At the r2SCAN+D3(BJ)-ATM level, La3AgAu (Cmcm) shows a mean atomic volume of 28.4 Å^3/atom.